Computed values

DFT (r2SCAN) run on Ba24Sr7GeO32 (R3m) finished: density = 5.72 g/cm³, energy above competing phases = 53 meV/atom, cohesive energy = 5.17 eV/atom
DFT (PBEsol) run on (001)-oriented Th3Cs2Te6 surface (C2/m) finished: work function = 1.0 eV
r2SCAN+rVV10 run on Rh4NaAs12 (Im-3) finished: density = 7.15 g/cm³, energy above competing phases = 6 meV/atom, cohesive energy = 4.10 eV/atom, states at Fermi level = 0.33 per eV per atom
r2SCANh run on Al8Ag7NaO16 (P1) finished: computed band gap = 2.3 eV
DFT (r2SCAN) run on Pd12Cu6Ga (R-3) finished: formation energy = -0.2 eV per atom
the study of adsorption in HSE06+D4 (starting from r2SCAN's structures) run on stannite Cu2ZnGeS4 (I-42m), (001) surface finished: adsorption energy of S by HSE06+D4 = 1.08 eV
DFT (r2SCAN) run on Mg2Si5N8 (Pmn21) finished: net magnetic moment = 0.0 μB per atom
G0W0 from r2SCAN run on SnGa4Sb2Te (I-42m) finished: computed band gap by G0W0 = 0.73 eV
hybrid DFT (HSE06) run on Ti2PbBaO6 (Amm2) finished: computed band gap = 3.5 eV
DFT (r2SCAN) run on In2Ba3O6 (I4/mmm) finished: elongation of the equilibrium shape = 1, flatness of the equilibrium shape = 1.1, share of the equilibrium shape on its main form of face = 49 %, mean surface energy of the equilibrium shape = 0.77 J/m², formation energy of a 5 nm particle = -2.302 eV per atom, sphericity of the equilibrium shape = 0.90
DFT (r2SCAN) run on CdRh2Ge (Fm-3m) finished: computed band gap = 0.0 eV
DFT (r2SCAN) run on (11-23)-oriented ordered Hg0.2Cd0.8S surface (R3m) finished: surface energy = 0.5 J/m²
RPBE run on Ga2MgSc (Amm2) (remark: −1.49 eV on another face) finished: adsorption energy of O by RPBE = -1.75 eV
DFT (r2SCAN) run on (001)-oriented Ni2SmP2 surface (I4/mmm), no spin finished: surface energy = 1.4 J/m²
DFT (r2SCAN) run on Ni9ScLu2 (R3m) finished: formation energy = -0.4 eV per atom
DFT (r2SCAN) run on Pt3Ni7 (Pmm2), interstitial Zn finished: change of the cell's net moment with one Zn atom added = 0.19 μB
the study of a defect (r2SCAN, against HSE06's band edges) run on Ba7Sr5Mo4N16 (P21), Hf on Mo's site finished: defect's formation energy in mid-gap, under the growth that favours it = 2.11 eV
DFT (r2SCAN) run on NbAgRb2S4 (Fddd) finished: density = 3.44 g/cm³, energy above competing phases = -8 meV/atom, cohesive energy = 4.02 eV/atom
DFT (r2SCAN) run on InSc2N (P6_3/mmc), no spin finished: formation energy = -1.3 eV per atom
r2SCAN+U run on Co5Fe3P6O24 (P-1) finished: volume = 11 Å³ per atom
DFT (r2SCAN) run on Mn2Mo3O8 (P63mc) finished: bulk modulus = 173 GPa
DD-r2SCANH with spin-orbit coupling run on Ca2BiO6As (Cmc2_1) finished: excess of the least direct gap over the band gap by DD-r2SCANH = 0.01 eV
DFT (r2SCAN) run on Ta3BiGd12O28 (C2/m) (remark: the magnetic order is undecided) finished: largest atomic moment = 6.89 μB, magnetisation = 0.54 T, lead of parallel spins over the best other order = -3 meV per magnetic atom
DFT (r2SCAN) run on V3Ti2C4 (C2/m), isolated As impurity finished: heat of solution of As on C's site = 2.28 eV, heat of solution of As on C's site at saturation = 3.69 eV, change of volume by one atom of As on C's site = 13.3 Å³
DFT (r2SCAN) run on TaCo2B2 (I4/mmm), (112) surface, no spin finished: work function = 5.0 eV
DFT (r2SCAN) run on Zr4FeCo (I422) finished: shear modulus = 32 GPa, Young's modulus = 87 GPa
r2SCAN+rVV10 run on (102)-oriented Cu2AgSbSe4 surface (I-42m) finished: work function = 5.5 eV
DFT (r2SCAN) run on Sc2SbTe (P63/mmc), (20-21) surface finished: surface energy = 0.8 J/m²
HSE06+D3 run on Ge2Se3 (R-3m) finished: net magnetic moment = 0.0 μB per atom
DFT (r2SCAN) run on (100)-oriented InPd2 surface (Pnma) finished: surface energy = 1.3 J/m²
DFT (r2SCAN) run on Zn2Au9Sr (I4_1/amd) finished: formation energy = -0.3 eV per atom
DFT (r2SCAN) run on PdTiZr (Amm2) finished: shear modulus = 46 GPa, Young's modulus = 123 GPa